{"formula": "bare Ru(0001)", "case": "surface Ru atom (bonded to H and 9 Ru; level with the adsorbate-free surface's top heavy atom; one of 2 alike) beside reacted HCOOH (split into CHO2 (on Ru) and H (on Ru)), coverage 0.99 per nm²", "xc": "r2SCAN on r2SCAN+rVV10 geometries", "remark": "other products may be lower", "ground-state QTAIM charge of Ru [e]": 0.03, "final-state partial charge on Ru from Bader analysis, including the charge of the core hole [e]": -0.25}